Compound, Case, Theory, Remark, Result
a free-standing (110) film of 10 cation layers cut from zinc blende (F-43m) GaN, "indexed on a 4.5 × 4.5 × 4.5 Å cell, 2×2 cell, with 3 H2O taken up on each face per 57 Å² cell", r2SCAN+rVV10, not checked against measurements, "⟨q_Bader⟩ of cations in cation layer 1 (surface layer = 1, average of both faces) 1.69 e; ⟨q_Bader⟩ of cations in cation layer 2 (surface layer = 1, average of both faces) 1.64 e; ⟨q_Bader⟩ of cations in cation layer 3 (surface layer = 1, average of both faces) 1.61 e; ⟨q_Bader⟩ of cations in cation layer 4 (surface layer = 1, average of both faces) 1.61 e; ⟨q_Bader⟩ of cations in cation layer 5 (surface layer = 1, average of both faces) 1.61 e"
"(0001)-cut slab of B4 (wurtzite, P63mc) ZnO with 10 cationic layers and vacuum on both sides", "2×2 cell, with 2 × (OH⁻ added on the positive face and H⁺ added on the negative face) per 36 Å² cell", r2SCAN+rVV10, not checked against measurements, mean Bader charge of the cations in cation layer 1 from the face the polarization points toward 1.29 e; mean Bader charge of the cations in cation layer 2 from the face the polarization points toward 1.27 e; mean Bader charge of the cations in cation layer 3 from the face the polarization points toward 1.27 e; mean Bader charge of the cations in cation layer 4 from the face the polarization points toward 1.27 e; mean Bader charge of the cations in cation layer 5 from the face the polarization points toward 1.27 e; mean Bader charge of the cations in cation layer 6 from the face the polarization points toward 1.27 e